Task: estimate the hybrid DFT (HSE06) result for TlZnInCl6 (space group P312).
Answer: computed bandgap 4.21 eV

Task: estimate the hybrid DFT (HSE06) result for SrBaS2 (space group P4/mmm, No. 123).
Answer: computed bandgap 3.22 eV

Q: What does hybrid DFT (HSE06) give for K2Pd(NO3)4 (space group P21/c)?
A: The computed bandgap is 4.06 eV.

Task: estimate the r2SCAN+rVV10 result for NpSc2Cs3S6 (space group C2/m, No. 12).
Answer: computed bandgap 0.70 eV